Simulation summary

- reduced-density amorphous InGaZnO4 (ρ = 4.75 g cm⁻³), O atom (of a hydroxyl; neighbours Ga at 1.97 Å (which has 4 O), In at 2.24 Å (5 O), Zn at 2.31 Å (5 O); H at 0.966 Å; 0.97 Å from the defect) at interstitial H (charge +1; as a hydroxyl; nearest metals Ga at 2.4 Å, In at 2.6 Å, Zn at 2.8 Å, Ga at 3.2 Å and Zn at 3.3 Å), 1 eV broadening, energies calibrated against the measured ZnO peak: r2SCAN with half a core hole (remark: not checked against measurements; a learned potential made the glass) oxygen K-edge photoabsorption cross section at peak 1 of 4 1.20 Mb, oxygen K-edge photoabsorption cross section at peak 2 of 4 0.96 Mb, σ_peak (O K-edge XAS, peak 3 of 4) 1.21 Mb, O K-edge XAS peak cross-section (peak 4 of 4) 0.48 Mb
- amorphous 4:2:3 indium-gallium-zinc oxide, O atom (neighbours Ga at 1.82 Å (which has 4 O), Zn at 2.01 Å (5 O), In at 2.03 Å (5 O)), defect-free, melt-quenched sample 4, broadened by 1 eV, energy scale aligned to the experimental peak of ZnO: r2SCAN with half a core hole (remark: not checked against measurements; a learned potential made the glass) oxygen K-edge photoabsorption cross section at peak 1 of 2 1.11 Mb, oxygen K-edge photoabsorption cross section at peak 2 of 2 0.63 Mb
- amorphous 4:1:1 indium-gallium-zinc oxide, O atom (neighbours Zn at 1.93 Å (which has 4 O), Zn at 1.94 Å (4 O), In at 2.08 Å (5 O), In at 2.37 Å (6 O)), defect-free, melt-quenched sample 1, broadened by 1 eV, energy scale aligned to the experimental peak of ZnO: r2SCAN with a full core hole (remark: not checked against measurements; a learned potential made the glass) oxygen K-edge photoabsorption cross section at peak 1 of 2 1.02 Mb, oxygen K-edge photoabsorption cross section at peak 2 of 2 0.93 Mb